Simulation summary

1. In7P6As (space group No. 160), Pb-for-In substitution (Pb_In) (site 2 of 7), 1 of 21 replaced: N12 calculated electronic gap between occupied and empty levels 0.000 eV
2. K2RuF2Cl4 (space group No. 12), neutral Ru self-interstitial (Ru_i), supercell of 36 atoms: LC-ωPBE calculated electronic gap between occupied and empty levels 5.423 eV, M_tot per cell 10 μB, maximum spin magnetic moment on a single atom 2.000 μB
3. Ga4NP3 (space group No. 160): HSE06 hybrid DFT calculated electronic gap between occupied and empty levels 0.190 eV
4. anti-bixbyite zinc nitride, Li-for-Zn substitution (Li_Zn), 1 of 24 replaced: N12 calculated electronic gap between occupied and empty levels 0.000 eV
5. LaMnF5 (space group No. 15), Fe-for-Mn substitution (Fe_Mn), 1 of 4 replaced: DFT (PBEsol) (remark: not the ground state) calculated electronic gap between occupied and empty levels 0.408 eV
6. hafnium trisulfide (HfS3) (space group No. 11), Cr-for-S substitution (Cr_S) (site 2 of 3), 1 of 24 replaced: HSE06 hybrid DFT calculated electronic gap between occupied and empty levels 0.000 eV, M_tot per cell 4 μB, maximum spin magnetic moment on a single atom 3.729 μB
7. In3Ga2As3Sb2 (space group No. 22), Ge-for-Ga substitution (Ge_Ga), 1 of 6 replaced: r2SCAN meta-GGA calculated electronic gap between occupied and empty levels 0.000 eV
8. In3BAs2Sb2 (space group No. 1), Fe-for-In substitution (Fe_In) (site 1 of 3), 1 of 12 replaced: DFT (PBEsol) (remark: doubtful: the moment doesn't fit the electron count, so bands are partly filled on this k-mesh) calculated electronic gap between occupied and empty levels 0.000 eV
9. Ga2BP3 (space group No. 156), neutral vacant B site (Va_B) (site 2 of 2), supercell of 48 atoms: HSE06 hybrid DFT calculated electronic gap between occupied and empty levels 0.000 eV, maximum spin magnetic moment on a single atom 0.135 μB
10. hexagonal GaTe (space group P63/mmc), Mg substituting for Te, 1 in 16: vdW-DF3-opt1 calculated electronic gap between occupied and empty levels 0.000 eV
11. ZrAuGa (space group No. 62), Zn-for-Ga substitution (Zn_Ga), 1 of 8 replaced: HSE06 hybrid DFT (remark: doubtful: the cell isn't fully relaxed) calculated electronic gap between occupied and empty levels 0.000 eV
12. HfSn3S3Se5 (space group P3m1), Sb substituting for S (site 3 of 3), 1 in 9: rVV10 calculated electronic gap between occupied and empty levels 0.000 eV
13. Cd4S3Se (space group No. 160), Ga-for-Cd substitution (Ga_Cd) (site 1 of 8), 1 of 24 replaced: HSE06 hybrid DFT calculated electronic gap between occupied and empty levels 0.000 eV
14. Pb3SnSeTe3 (space group Pmm2), neutral Te-on-Sn antisite, 32-atom cell: DFT-LDA calculated electronic gap between occupied and empty levels 0.000 eV
15. Sc6WSb2 (space group No. 157), Zr-for-Sc substitution (Zr_Sc) (11-fold site), 1 of 18 replaced: vdW-DF-cx calculated electronic gap between occupied and empty levels 0.000 eV
16. stannite-type Cu2HgGeS4, As-for-Hg substitution (As_Hg), 1 of 4 replaced: HSE06 hybrid DFT calculated electronic gap between occupied and empty levels 0.000 eV
17. FeSi-type cobalt monosilicide, Hf-for-Co substitution (Hf_Co), x_Hf = 25%: HSE06 hybrid DFT calculated electronic gap between occupied and empty levels 0.000 eV
18. In5GaNAs5 (space group P1): HSE06 hybrid DFT calculated electronic gap between occupied and empty levels 0.072 eV
19. β-BaV2P4O14, F-for-O substitution (F_O) (site 5 of 7), 1 of 28 replaced: HSE06 hybrid DFT calculated electronic gap between occupied and empty levels 0.155 eV, M_tot per cell 9 μB, maximum spin magnetic moment on a single atom 2.154 μB
20. Sn3Ge3Se5Te (space group Cm), Sb substituting for Ge (next to 5 Se and 1 Te), 11.1% Sb: DFT (PBEsol) calculated electronic gap between occupied and empty levels 0.000 eV
21. In3Ga5As8 (space group No. 42), Sn-for-As substitution (Sn_As) (next to 4 Ga), 1 of 16 replaced: DFT-LDA calculated electronic gap between occupied and empty levels 0.000 eV
22. In4AlPAs4 (space group No. 119): optB88-vdW calculated electronic gap between occupied and empty levels 0.116 eV
23. HfTi2Te6, vanadium-for-Ti substitution in a sheet, 1 of 8 replaced: DFT (PBEsol) (remark: doubtful: the moment doesn't fit the electron count, so bands are partly filled on this k-mesh) calculated electronic gap between occupied and empty levels 0.000 eV
24. CsP2H3O6 (space group No. 2), S-for-P substitution (S_P) (site 2 of 2), 1 of 4 replaced: HSE06 hybrid DFT calculated electronic gap between occupied and empty levels 2.419 eV, M_tot per cell 1 μB, maximum spin magnetic moment on a single atom 0.100 μB